{"formula": "B substituting for Si in atomic layer 1 of the interface between amorphous Ti₀.₅₀Si₀.₅₀ and Si (site 2, coordinated by 2 Ti and 3 Si, sample 16)", "xc": "HSE06 with spin–orbit coupling", "energy of segregation from the bulk [eV]": -0.5, "change in electron Schottky barrier height [eV]": -0.183}
{"formula": "boron dopant replacing germanium at site 3 of atomic plane 3 (coordinated by 2 Ge and 2 Si) at the interface between Si₀.₅Ge₀.₅ and amorphous Ti₀.₅₀(Si,Ge)0.50, sample 1", "xc": "HSE06 with spin–orbit coupling", "energy of segregation from the bulk [eV]": -0.58, "change in electron Schottky barrier height [eV]": 0.658}
{"formula": "As substituting for Si in atomic layer 1 of the interface between amorphous Ti₀.₅₀Si₀.₅₀ and Si (site 3, coordinated by 6 Ti and 2 Si, sample 11)", "xc": "r2SCAN (our DFT code, on VASP's structure)", "energy of segregation from the bulk [eV]": -0.92, "change in electron Schottky barrier height [eV]": 0.001}
{"formula": "Ga-for-Ge substitution at site 3 in plane 1 of the a-Ti₀.₃₃(Si,Ge)0.67-on-Si₀.₅Ge₀.₅ contact (coordination 1 Ti + 2 Ge + 1 Si, sample 2)", "xc": "r2SCAN (our DFT code, unrelaxed, k points: 2)", "energy of segregation from the bulk [eV]": -0.05, "change in electron Schottky barrier height [eV]": 0.206}
{"formula": "Si-site P at the junction of amorphous Ti₀.₅₀(Si,Ge)0.50 with Si₀.₅Ge₀.₅ (sample no. 7, layer 3, site no. 1, local environment: 3 Ge, 1 Si)", "xc": "r2SCAN (VASP, relaxed)", "energy of segregation from the bulk [eV]": -0.55, "change in electron Schottky barrier height [eV]": -0.870, "volume increase due to the dopant [Å³]": -0.101}
{"formula": "S in a void of the film (site 3, with 3 Ti, 1 Ge and 3 Si as neighbours) at a contact of amorphous Ti0.50(Si,Ge)0.50 on Si0.5Ge0.5, sample 10", "xc": "r2SCAN (VASP, unrelaxed)", "energy of segregation from the bulk [eV]": 2.39, "change in electron Schottky barrier height [eV]": -0.02}
{"formula": "carbon dopant replacing germanium at site 3 of atomic plane 3 (coordinated by 2 Ge and 2 Si) at the interface between Si₀.₅Ge₀.₅ and amorphous Ti₀.₆₂(Si,Ge)0.38, sample 1", "xc": "HSE06 with spin–orbit coupling", "energy of segregation from the bulk [eV]": -0.03, "change in electron Schottky barrier height [eV]": -0.085}
{"formula": "Ga substituting for Si on the film side of the interface between Si and amorphous Ti₀.₅₀Si₀.₅₀ (sample 6, site 5, coordinated by 6 Ti and 2 Si)", "xc": "HSE06 with spin–orbit coupling", "energy of segregation from the bulk [eV]": -0.63, "change in electron Schottky barrier height [eV]": 0.013}
{"formula": "antimony dopant replacing silicon at site 1 of plane 1, next to 3 Ti, 2 Ge and 1 Si atoms, at the interface between Si₀.₅Ge₀.₅ and amorphous Ti₀.₆₂(Si,Ge)0.38 (sample 3)", "xc": "r2SCAN (VASP, relaxed, cells: 2, spin orbit: False)", "energy of segregation from the bulk [eV]": -1.48, "change in electron Schottky barrier height [eV]": 0.008, "volume increase due to the dopant [Å³]": 7.45}
{"formula": "Ga substituting for Si in plane 3 (site 4, 4 Si neighbors) at the a-Co₀.₅₀Si₀.₅₀/Si interface, sample 3", "xc": "r2SCAN (our DFT code, on VASP's structure)", "energy of segregation from the bulk [eV]": -0.38, "change in electron Schottky barrier height [eV]": 0.500}
{"formula": "C for Si in the film (site 2, with 4 Ti and 4 Si as neighbours) at a contact of amorphous Ti0.50Si0.50 on Si, sample 3", "xc": "r2SCAN (our DFT code, unrelaxed)", "energy of segregation from the bulk [eV]": 0.14, "change in electron Schottky barrier height [eV]": 0.02}
{"formula": "arsenic substituted for silicon at site 1 (next to 2 Ge and 2 Si) in atomic plane 4 of wide sample 3 of an amorphous Ti₀.₅₀(Si,Ge)0.50 contact on Si₀.₅Ge₀.₅", "xc": "HSE06 with spin–orbit coupling", "energy of segregation from the bulk [eV]": -0.83, "change in electron Schottky barrier height [eV]": -0.327}
{"formula": "P for Si in plane 5 (site 4, with 4 Si as neighbours) at a contact of amorphous Ti0.50Si0.50 on Si, sample 14", "xc": "HSE06 (VASP, unrelaxed)", "energy of segregation from the bulk [eV]": -0.11, "change in electron Schottky barrier height [eV]": -0.836}